formula, system, functional, remark, result
gallium arsenide, "Na(Ga), charge -2, atom: As with 3 Ga at 2.39 Å and 1 Na at 2.60 Å, 2.6 Å from the defect", r2SCAN ΔSCF, such values missed their lab check; one k-point can split like atoms by about 0.3 eV, ΔBE(As 3d) vs. defect-free bulk -1.22 eV; initial-state As 3d binding-energy shift with respect to the pristine crystal -1.30 eV; ΔEB(As 3d) due to final-state effects (vs. the pristine host) 0.08 eV
cation-terminated In0.5Ga0.5As(001)/Al2O3 heterostructure, As atom (bonded to 2 Ga at 2.48 Å and 2 In at 2.62 to 2.63 Å; 7.9 Å into the In0.5Ga0.5As from the interface) in a stack, r2SCAN ΔSCF on HSE06 geometries, atoms' shifts narrowly missed their lab check; one small model of the interface; the alloy is an ordered stand-in, As 3d CLS vs. mean BE inside In0.5Ga0.5As 0.01 eV